Task: estimate the r²SCAN result for CuTaSi (Pnma, #62).
Answer: interband ε2 at 0.5 eV 71, interband ε2 at 0.75 eV 51, interband ε2 at 1 eV 34, interband ε2 at 1.25 eV 28, interband ε2 at 1.5 eV 23 and interband ε2 at 2 eV 16